DFT results

| crystal | symmetry | system | theory | result |
|---|---|---|---|---|
| post-aragonite CaCO₃ | #59 | at 2 GPa | DD-RSH-CAM | theoretical smallest direct gap 8.847 eV |
| Cu₂VAlO₄ | #164 | - | CHGNet 0.3.0 (machine-learned potential) | lowest optical phonon at the zone centre (negative if imaginary) 39.59 cm⁻¹ |